- Si₃GeSn₂ [P3m1, #156], (112̄0) facet, film thickness: 6.3 Å, termination: H: PBE E_vac − E_VBM 4.74 eV
- germanium disulphide (GeS₂), Ga_{Ge} center in a sheet, 25% Ga-doped: PBEsol vacuum work function 5.85 eV